Calculated properties

RuWNiCuAl4 (space group Fmm2) / HSE06 (remark: doubtful: it includes the strain energy of another functional's geometry) / ΔE_mix vs. Pmmm Ru₂NiCuAl₄ and Pmmm W₂NiCuAl₄ 27.05 meV per atom